α-cristobalite SiO2(101) with 4.9 single silanols per nm², band of the O-H stretch of OH bonded to Zr (the 3rd highest in wavenumber of 3 such; one mode per cell) at the reacting site before the step Zr-O-H* + HfCl4 → Zr-O-HfCl3* + HCl (earlier: ZrCl4 binds at O-H and loses Cl as HCl, then H2O replaces the grafted group's Cl with OH, releasing HCl (three times)), 1.6 nm² cell by r²SCAN+rVV10 (remark: not checked against measurements) -> infrared intensity (per cell, field normal to the surface) 18 km/mol